We ran r²SCAN on Ba2RhZrO6 (space group Fm-3m) and found that its compression modulus is 171 GPa.

When Sc3Rh3GeAs2 (space group P-62m) is calculated with r²SCAN, the imaginary part of the interband dielectric function at 0.5 eV is 30, the imaginary part of the interband dielectric function at 0.75 eV is 9.0, the imaginary part of the interband dielectric function at 1 eV is 5.8, the imaginary part of the interband dielectric function at 1.25 eV is 9.0, the imaginary part of the interband dielectric function at 1.5 eV is 17 and the imaginary part of the interband dielectric function at 2 eV is 14.

When ScTi3Rh12 (space group P4/mmm) is calculated with r²SCAN, the zz component of the Sc electric-field-gradient tensor in its principal axis system is 0.22 ×10²¹ V/m², the asymmetry parameter of the electric field gradient at Sc is 0.00, the Sc quadrupolar coupling constant C_Q (absolute value) is 1.18 MHz and the highest Sc NQR frequency is 0.254 MHz.

We ran HSE06 on LiBaMnO3 (space group Cmcm) and found that its computed energy gap is 3.13 eV.

We ran r2SCAN+U on Li2RaMnV2O8 (space group P-3) and found that its in-plane (ab) hole effective mass is 11 mₑ and its hole eff. mass (c direction) is 17 mₑ.

We ran HSE06 on CaMnCoP2 (space group I-4m2) and found that its computed energy gap is 0.00 eV.

We ran r²SCAN on Mo8Ru (space group I4/mmm) and found that its average volume per atom is 15.4 A^3/atom.

When NbNi2P2 (space group P-3m1) is calculated with r²SCAN, the ρλ along the worst axis is 11.4 ×10⁻¹⁶ Ω m².

We ran r²SCAN on Ba2Ir2Ge2B (space group C2/m) and found that its Ge quadrupolar coupling constant C_Q (absolute value) is 42.5 MHz, its highest Ge NQR frequency is 7.04 MHz, its zz component of the B electric-field-gradient tensor in its principal axis system is -2.75 ×10²¹ V/m², its asymmetry parameter of the electric field gradient at B is 0.11, its B quadrupolar coupling constant C_Q (absolute value) is 2.70 MHz and its highest B NQR frequency is 1.35 MHz.

We ran r²SCAN on Cs3KAg2F9 (space group P-3m1) and found that its hull distance is 21 meV per atom, its atomisation energy per atom is 3.36 eV per atom and its density ρ is 4.90 g/cm³.

When CaIn2Bi2 (space group I4/mmm) is calculated with r2SCAN+rVV10, the real relative permittivity (n² − k²) at 633 nm is -9.8 and the imaginary part of the dielectric function at 633 nm is 18.

We ran r²SCAN on AgZn2Ga8 (space group C2/m) and found that its lightness in the CIE L*a*b* color space is 90, its CIELAB a* is 1, its b* is -1 and its C* is 1.